Simulation summary

Calculations on the reaction Al(Me-amd)Cl* → AlCl* + Me-amd* on Al-terminated Ni2Al3(10-11) (Me-amd: N,N'-dimethylacetamidinate) with optB88-vdW//rev-vdW-DF2 (remark: the same calculation in rev-vdW-DF2 missed its lab check) yield a forward activation barrier from the adsorbed reactant of 0.81 eV.